DFT results

amorphous 4:1:1 indium-gallium-zinc oxide, In atom (bonded to 5 O; 3.34 Å from the defect) at interstitial H (charge -1; as a hydroxyl; nearest metals In at 2.5 Å, In at 2.7 Å, In at 2.8 Å, In at 3.2 Å and In at 3.3 Å); r²SCAN (remark: not checked against measurements; a learned potential made the glass; metals trap two of the electrons, and in HSE06 such forms are almost never as stable as charge +1; includes a lasting rearrangement of the glass; without the cell's charged background, about 0.2 eV higher per unit of positive charge; with the core hole its sign may differ); initial-state In 1s binding-energy shift (relative to its element's mean in the defect-free film): 0.36 eV; initial-state In 1s binding-energy shift (relative to the same atom without the defect): 0.58 eV
CaF2 [Fm-3m], Sn on Ca's site next to a vacancy of Ca, in the lowest form on its migration path; r²SCAN (remark: a rival form or path lies close; not checked against measurements); lowest principal value of the elastic dipole (positive if it expands the crystal) (charge 0): -0.5 eV; middle principal value of the elastic dipole (positive if it expands the crystal) (charge 0): 1.3 eV; highest principal value of the elastic dipole (positive if it expands the crystal) (charge 0): 1.7 eV
InGaZnO4 [P2/m], aluminum–fluorine complex (Al(Ga)–F(i)), ordered-cation model, N↑ − N↓ equivalent to 1 μB at q = 0 and 0 μB at q = -1; DD-r2SCAN (remark: the carrier changes its orbital on the way; from an extrapolated curve; such barriers missed their lab check, and real ones can be far lower); classical capture barrier from the configuration-coordinate curves (hole capture at charge -1): 0.03 eV
Ir(111), with a quarter layer of O in fcc hollows (2×2), surface Ir atom (bonded to 9 Ir, and to Cl of the adsorbate; 1.2 Å below the adsorbate-free surface's top heavy atom; one of 2 alike) beside intact adsorbed InCl3, coverage 0.98 per nm²; r2SCAN on r2SCAN+rVV10 geometries (remark: partly dissociated, with a bond stretched by over 18%); Bader charge of Ir (ground state): 0.12 e; Bader charge of Ir (with the core hole, counting its charge): -0.06 e
the transition state in the aqueous oxidation of the Si-Si bond of SiH-Si at a corner of a ten-atom cage cut from silicon and capped with H, as on a (111) face (a cluster model of silicon) by H2O2 with HCl, 3 further explicit waters, etchant at 1 mol/L, its parts already together, one-step oxidation; at this point: 2 Si-O bonds form, Si-Si breaks, O-O breaks and 2 H transfers; ωB97M-V/SMD//B3LYP-D4; Si-Si Wiberg bond order (bond to the leaving group): 0.80; intrinsic atomic orbital charge on the central Si: 0.02 e; intrinsic atomic orbital charge on the leaving Si: 0.45 e; Si-O Wiberg bond order (forming bond): 0.12
interphase-boundary diffusion of Mo along coincidence-matched Ru(0001)/Ti-terminated TiN(111), 16:13 lattice match, 13.9° rotation, strains of 0.3% and 0.3% in TiN; PBEsol (remark: the same calculation in r2SCAN missed its lab check; an idealized interface); energy of the substitutional Mo above the most stable state of Mo there: 0.00 eV; energy of the pair of substitutional Mo and a vacancy on Ru sites above the most stable state of Mo there: 1.81 eV
gas-phase formation of SiI2(NH2)2 and H2 from SiHI2NH2 and NH3 by protonolysis; transition-state theory with Eckart tunneling on r2SCAN-D4//ωB97X-D3(BJ) (remark: the same calculation in ωB97M-V missed its lab check on rates); log10 of the rate constant in cm³ molecule⁻¹ s⁻¹ (100 °C, high-pressure limit): -29.4; log10 of the rate constant in cm³ molecule⁻¹ s⁻¹ (200 °C, high-pressure limit): -26.4; log10 of the rate constant in cm³ molecule⁻¹ s⁻¹ (300 °C, high-pressure limit): -24.3; log10 of the rate constant in cm³ molecule⁻¹ s⁻¹ (400 °C, high-pressure limit): -22.8
TaN [Fm-3m], suspended (111)-oriented film, 0.64 nm in thickness,, 5 atomic layers, symmetric Ta termination; r²SCAN; relaxed interlayer spacing (layers 1 and 2 from the top): 1.237 Å; relaxed interlayer spacing (layers 2 and 3 from the top): 1.254 Å; relaxed interlayer spacing (layers 3 and 4 from the top): 1.254 Å